Compound & Space group & Case & Method & Theoretical HOMO-LUMO gap [eV] \\
\hline
ReGaSi & P4/nmm & substitutional Zn on the Ga site, 1 of 16 replaced & PBEsol & 0.000 \\